Simulation summary

| formula | symmetry | system | theory | remark | result |
|---|---|---|---|---|---|
| CdTe | #216 | hexagonal stacking inclusion, four layers thick, on (111), both faces combined, in a supercell with a 61 Å repeat | r2SCAN meta-GGA | not checked against measurements; a shift away from the gap comes only from the repetition | calculated band gap reduction -0.006 eV; ΔE_VBM (E_VBM minus that of the perfect crystal) 0.007 eV; conduction band minimum relative to that of the pristine bulk 0.013 eV |
| the gas-phase dissociation InH(OH) → InH + OH | - | - | PBE0-D3(BJ)//ωB97X-D3(BJ) | not checked against measurements | BDE at 0 K 2.40 eV |
| the gas-phase dissociative electron attachment e⁻ + VO(OiPr)2 → VO(OiPr)⁻ + OiPr | - | - | ωB97M-V//ωB97X-D3(BJ) | not checked against measurements | 0 K thermochemical limit for the reaction 2.97 eV |
| reaction Hf(CF3)Cl3(g) + e⁻ → Hf(CF3)Cl2(g) + Cl⁻(g) | - | - | ωB97M-V//ωB97X-D3(BJ) | not checked against measurements | 0 K thermochemical limit for the reaction 1.82 eV |
| near-interfacial V_O defect containing 2 added F atoms, a-Al2O3 on a-In3GaZn2O8 | - | d_int = 5.2 Å (in a-Al2O3, from interface #1) | HSE06 hybrid DFT | one site in one model; a nearby site is lower; a lower state of another sort isn't counted; a lower structure may be missing; not checked against measurements | total binding energy with respect to 2 isolated F atoms (positive = stable), Fermi level at the a-In3GaZn2O8 valence band edge 4.84 eV; total energy gain from adding 2 free F atoms, with the Fermi level in the middle of the gap of amorphous In3GaZn2O8 7.10 eV; E_b relative to 2 free F atoms (positive if bound), E_F at the CBM of a-In3GaZn2O8 9.36 eV |
| amorphous InGaZnO4 (cooled at 3 K/ps) | - | Ga atom (bonded to 4 O; 2.35 Å from the defect) at an O vacancy holding two H (charge +2; as one H on metal and a hydroxyl; the missing O was bonded to 3 Ga; nearest metals Ga at 1.6 Å, Ga at 2.1 Å, Ga at 2.7 Å, Ga at 2.9 Å and In at 3.4 Å) | HSE06 on r2SCAN geometries | such values missed their lab check; a learned potential made the glass; includes a lasting rearrangement of the glass; the sign means little, as η is near 1 | ⁷¹Ga NMR quadrupolar coupling parameter C_Q -22.0 MHz |
| amorphous indium gallium oxide (1:2 In:Ga) with one O replaced by F | - | charge: +1, species: fluoride, F neighbors: Ga 1.86 Å, In 2.22 Å, In 2.32 Å | r2SCAN meta-GGA | a learned potential made the glass | highest harmonic LVM wavenumber of the defect in a rigid host 501 1/cm; q_Bader of that F -0.78 e |
| Al3Sc | #221 | La_Al defect, element-rich limits at μ_i = μ_i(pure element) or where a vacancy formation energy reaches zero, other compounds neglected | r2SCAN meta-GGA | not checked against measurements | heat of solution of bulk lanthanum at the Al-rich limit 3.07 eV; heat of solution of bulk lanthanum at the Sc-rich limit 2.41 eV |